EuAgNiP2 (I-4m2)
functional: DFT-PBEsol
formation energy per atom: -0.68 eV/atom